DFT results

We ran DD-PBE0 on HSE06 geometries on the Li_Ga-Sn_Ga complex in beta-gallium oxide (charge 0, spin 1/2, on the Ga site with 6 O at a mean 2.00 Å and the Ga site with 6 O at a mean 2.00 Å, about C1 symmetry, nucleus: Li with 6 O at 1.97 to 2.16 Å, part of the defect, 2.15 Å from the atom with the most spin) and found that its isotropic ⁷Li hyperfine coupling a is -1.47 MHz, its axial ⁷Li hyperfine coupling b (A∥ = a + 2b) is 2.56 MHz, its quadrupole coupling eQVzz/h of ⁷Li is -0.14 MHz and its net spin on the atom (in its Voronoi cell) is 0.000 electrons.
When the C_Si-Li_i complex in α-quartz silica (charge 0, spin 1/2, about C1 symmetry, nucleus: Li with 4 O at 1.70 to 2.26 Å, part of the defect, 2.87 Å from the atom with the most spin) is calculated with DD-PBE0 on HSE06 geometries, the isotropic ⁷Li hyperfine coupling a is 6.56 MHz, the axial ⁷Li hyperfine coupling b (A∥ = a + 2b) is 1.08 MHz, the quadrupole coupling eQVzz/h of ⁷Li is 0.28 MHz and the net spin on the atom (in its Voronoi cell) is 0.009 electrons.
When Li on Al's site next to Sc on Al's site in wurtzite AlN (P63mc) (charge 0, spin 1, about Cs symmetry, nucleus: Li with 4 N at 1.91 to 2.16 Å, part of the defect, 2.15 Å from the atom with the most spin) is calculated with HSE06 hybrid DFT, the isotropic ⁷Li hyperfine coupling a is -4.46 MHz, the axial ⁷Li hyperfine coupling b (A∥ = a + 2b) is -1.58 MHz, the quadrupole coupling eQVzz/h of ⁷Li is 0.33 MHz, the field-gradient asymmetry η is 0.45, the net spin on the atom (in its Voronoi cell) is 0.068 electrons and the net s spin on the atom (in its PAW sphere) is -0.001 electrons.
When Li_C in diamond (carbon) (charge 0, spin 3/2, about C3v symmetry, nucleus: Li with 4 C at 1.74 to 1.78 Å, part of the defect, 1.74 Å from the atom with the most spin) is calculated with r2SCAN on HSE06 geometries, the isotropic ⁷Li hyperfine coupling a is -1.43 MHz, the axial ⁷Li hyperfine coupling b (A∥ = a + 2b) is 0.62 MHz, the quadrupole coupling eQVzz/h of ⁷Li is 0.00 MHz and the net spin on the atom (in its Voronoi cell) is 0.301 electrons.
When Cu on Zn's site next to Li on Zn's site in wurtzite ZnO (P63mc) (charge 0, spin 1, about Cs symmetry, nucleus: Li with 4 O at 1.93 to 2.17 Å, part of the defect, 3.19 Å from the atom with the most spin) is calculated with HSE06 hybrid DFT, the isotropic ⁷Li hyperfine coupling a is -0.12 MHz, the axial ⁷Li hyperfine coupling b (A∥ = a + 2b) is 0.88 MHz, the quadrupole coupling eQVzz/h of ⁷Li is -0.15 MHz and the net spin on the atom (in its Voronoi cell) is 0.003 electrons.
When the Li_Mg-Na_Mg complex in magnesium oxide (charge -1, spin 1/2, about Cs symmetry, nucleus: Li with 5 O at 1.98 to 2.20 Å, part of the defect, 2.42 Å from the atom with the most spin) is calculated with PBEsol on HSE06 geometries (remark: HSE06, which gave the structure, may spread the hole too far), the isotropic ⁷Li hyperfine coupling a is -1.90 MHz, the axial ⁷Li hyperfine coupling b (A∥ = a + 2b) is 0.85 MHz, the quadrupole coupling eQVzz/h of ⁷Li is 0.00 MHz and the net spin on the atom (in its Voronoi cell) is 0.000 electrons.